With SevenNet-l3i5 (machine-learned potential), we obtain for a neutral Pb vacancy (site 3 of 3) in Pb5Sn2S7 (P-1) (28-atom cell, from the pure elements) a formation energy E_f of 0.96 eV.
With PBEsol, we obtain for the point defect V_Ti^{0} in WTi2SnS8 (C2/m) (36-atom supercell, referenced to the pure elements) a formation energy E_f of 6.18 eV.
With PBEsol, we obtain for the point defect Se_I^{0} (site 1 of 2) in Ba4PdSeI2 (P2/m) (32-atom supercell, referenced to the pure elements) a formation energy E_f of -0.70 eV.
Calculations on the point defect V_S^{0} (next to 2 Co, 1 Cu and 1 Ni) in CuCoNiS4 (Imma) (28-atom supercell, referenced to the pure elements) with PBEsol yield a formation energy E_f of 1.81 eV.
With HSE06, we obtain for the point defect V_Na^{0} in NaTaN2 (I-42d) (32-atom supercell, referenced to the pure elements) (remark: doubtful: it includes the strain energy of another functional's geometry) a formation energy E_f of 3.89 eV.
With r2SCAN, we obtain for a neutral As vacancy (site 2 of 4) in In4GaAs4Sb (Cm) (30-atom cell, from the pure elements) (remark: doubtful) a formation energy E_f of 2.71 eV.
Calculations on the point defect V_Hg^{0} (site 1 of 2) in Cd2HgSeTe2 (P3m1) (36-atom supercell, referenced to the pure elements) with PBEsol yield a formation energy E_f of 1.63 eV.
With r2SCAN, we obtain for the point defect V_Fe^{0} (site 1 of 3) in Fe7B3 (P6_3mc) (40-atom cell, Fe-rich growth conditions) a formation energy E_f of 2.85 eV.
With BLYP, we obtain for a neutral Si vacancy (site 1 of 8) in GeSi2 (Pm) (24-atom cell, Si-rich) (remark: doubtful: it includes the strain energy of another functional's geometry) a formation energy E_f of 2.65 eV.
Calculations on the point defect B_i^{0} in Mg2Ga (R32) (24-atom cell, Ga-rich growth conditions) with PET-OMAD-S (machine-learned potential) yield a formation energy E_f of 0.97 eV.
With PET-MAD-S 1.6 (machine-learned potential), we obtain for the point defect V_Al^{0} (site 2 of 3) in TiRu6Al5 (I4/mmm) (24-atom supercell, referenced to the pure elements) a formation energy E_f of 4.65 eV.
Calculations on a neutral Ti vacancy in MgTi2Pd9 (P4/mmm) (48-atom cell, from the pure elements) with r²SCAN+SOC (remark: doubtful: it includes the strain energy of another functional's geometry) yield a formation energy E_f of 4.04 eV.